DFT results

When AcCm3(PO4)4 in Cm, monoclinic is calculated with r2SCAN meta-GGA, the ΔHf is -3.16 eV atom⁻¹.
We ran r2SCAN meta-GGA on SrLaGa2 in P2_1/m, monoclinic and found that its ΔHf is -0.59 eV atom⁻¹.
We ran r2SCAN meta-GGA on Ag5BiS4 in Immm, orthorhombic and found that its ΔHf is -0.13 eV atom⁻¹.
When NiMn2O6 in P-31m, trigonal is calculated with r²SCAN+U+rVV10, the ΔHf is -1.39 eV atom⁻¹.
We ran r²SCAN+U on Tl2BaFe3F12 in C2/m and found that its ΔHf is -2.76 eV atom⁻¹.
When TaPd9Sb2 in P4/mmm, tetragonal is calculated with r2SCAN meta-GGA, the ΔHf is -0.40 eV atom⁻¹.
When Ni4Zn3Ga2 in C2/m, monoclinic is calculated with r2SCAN meta-GGA, the ΔHf is -0.28 eV atom⁻¹.
We ran r2SCAN meta-GGA on Zr2Ti5NbCo2 in P4/mbm, tetragonal and found that its ΔHf is -0.09 eV atom⁻¹.